Q: What does r2SCAN+rVV10 shifted to the HSE06 gap give for CrNiCs2Se4 in C2/c?
A: The absorption coefficient at 589 nm from direct transitions is 12 per μm.

Task: estimate the r2SCAN shifted to the HSE06 gap result for PdAgNa2O4 in P2/m.
Answer: absorption coefficient at 589 nm from direct transitions 37 per μm and ideal PCE at 0.5 μm absorber thickness (direct transitions only) 22.2 %

Q: What does r2SCAN+U+rVV10 shifted to the HSE06 gap give for VSe2F5 in P-1?
A: The absorption coefficient at 589 nm from direct transitions is 12 per μm.

Task: estimate the r2SCAN shifted to the HSE06 gap result for RhCu3K2F12 in C2.
Answer: absorption coefficient at 589 nm from direct transitions 31 per μm

Task: estimate the r2SCAN shifted to the HSE06 gap result for RhAgF6 in P21/c.
Answer: absorption coefficient at 589 nm from direct transitions 55 per μm

Task: estimate the r2SCAN+rVV10 shifted to the HSE06 gap result for Cs2CuBrCl6 in I4/mmm.
Answer: absorption coefficient at 589 nm from direct transitions 35 per μm

Task: estimate the r2SCAN+rVV10 shifted to the HSE06 gap result for FrIBr6 in C2/m.
Answer: absorption coefficient at 589 nm from direct transitions 27 per μm

Task: estimate the r2SCAN+rVV10 shifted to the HSE06 gap result for HgFr4Sb2 in R-3m.
Answer: absorption coefficient at 589 nm from direct transitions 8.0 per μm

Task: estimate the r2SCAN+U shifted to the HSE06 gap result for WIn2TlF8 in C2/m.
Answer: absorption coefficient at 589 nm from direct transitions 5.7 per μm

Task: estimate the r2SCAN shifted to the HSE06 gap result for Zn2HgLiF8 in Cmmm.
Answer: absorption coefficient at 589 nm from direct transitions 6.5 per μm

Task: estimate the r2SCAN shifted to the HSE06 gap result for ZnAg2K3F9 in C2/m.
Answer: absorption coefficient at 589 nm from direct transitions 14 per μm

Task: estimate the r2SCAN shifted to the HSE06 gap result for AgSrO2 in C2/m.
Answer: absorption coefficient at 589 nm from direct transitions 42 per μm

Q: What does r2SCAN+U shifted to the HSE06 gap give for MoCaO3 in P-1?
A: The absorption coefficient at 589 nm from direct transitions is 29 per μm.

Task: estimate the r2SCAN+rVV10 shifted to the HSE06 gap result for LiPuBr3 in P21/m.
Answer: absorption coefficient at 589 nm from direct transitions 11 per μm

Task: estimate the r2SCAN shifted to the HSE06 gap result for MoLiS2 in P-1.
Answer: absorption coefficient at 589 nm from direct transitions 20 per μm and ideal PCE at 0.5 μm absorber thickness (direct transitions only) 28.3 %

Task: estimate the r2SCAN+rVV10 shifted to the HSE06 gap result for C12H14N2S6 in P-1.
Answer: absorption coefficient at 589 nm from direct transitions 39 per μm and ideal PCE at 0.5 μm absorber thickness (direct transitions only) 26.2 %

Task: estimate the r2SCAN shifted to the HSE06 gap result for CrP2O8 in C2/c.
Answer: absorption coefficient at 589 nm from direct transitions 28 per μm

Task: estimate the r2SCAN+rVV10 shifted to the HSE06 gap result for Pr5C2Br8 in P-1 (remark: 4f levels left out).
Answer: absorption coefficient at 589 nm from direct transitions 15 per μm

Q: What does r2SCAN+rVV10 shifted to the HSE06 gap give for ReTlOCl4 in C2/m?
A: The absorption coefficient at 589 nm from direct transitions is 25 per μm.

Task: estimate the r2SCAN+U shifted to the HSE06 gap result for BaGeMoO5 in C2/c.
Answer: absorption coefficient at 589 nm from direct transitions 13 per μm

Task: estimate the r2SCAN+rVV10 shifted to the HSE06 gap result for UBeBa2S5 in Cmc21.
Answer: absorption coefficient at 589 nm from direct transitions 0.00 per μm and ideal PCE at 0.5 μm absorber thickness (direct transitions only) 18.3 %

Task: estimate the r2SCAN+rVV10 shifted to the HSE06 gap result for Cs2CeSnS4 in P2/m.
Answer: absorption coefficient at 589 nm from direct transitions 3.3 per μm

Task: estimate the r2SCAN shifted to the HSE06 gap + SOC result for CsPtAtO6 in P312.
Answer: absorption coefficient at 589 nm from direct transitions 7.2 per μm

Q: What does r2SCAN shifted to the HSE06 gap give for Ba3O6As in Cmc21?
A: The absorption coefficient at 589 nm from direct transitions is 7.2 per μm.

Task: estimate the r2SCAN shifted to the HSE06 gap result for Ag2ScO4 in C2/c.
Answer: absorption coefficient at 589 nm from direct transitions 40 per μm

Q: What does r2SCAN+rVV10 shifted to the HSE06 gap give for C26H10F2N4S2 in P-1?
A: The absorption coefficient at 589 nm from direct transitions is 41 per μm.

Task: estimate the r2SCAN shifted to the HSE06 gap result for ordered In1.5Ga0.5F3 in Fmmm.
Answer: absorption coefficient at 589 nm from direct transitions 6.6 per μm

Task: estimate the r2SCAN+rVV10 shifted to the HSE06 gap result for PdRb2I2Cl4 in I4/mmm.
Answer: absorption coefficient at 589 nm from direct transitions 39 per μm

Q: What does r2SCAN+rVV10 shifted to the HSE06 gap give for Cs4AcO4 in C2/m?
A: The absorption coefficient at 589 nm from direct transitions is 3.7 per μm.

Q: What does r2SCAN+U shifted to the HSE06 gap give for Ti2LaSr3O8 in P1?
A: The absorption coefficient at 589 nm from direct transitions is 23 per μm.

Q: What does r2SCAN shifted to the HSE06 gap give for RhKF6 in R-3m?
A: The absorption coefficient at 589 nm from direct transitions is 10 per μm.

Task: estimate the r2SCAN+rVV10 shifted to the HSE06 gap result for BaAs in P-6m2.
Answer: absorption coefficient at 589 nm from direct transitions 6.6 per μm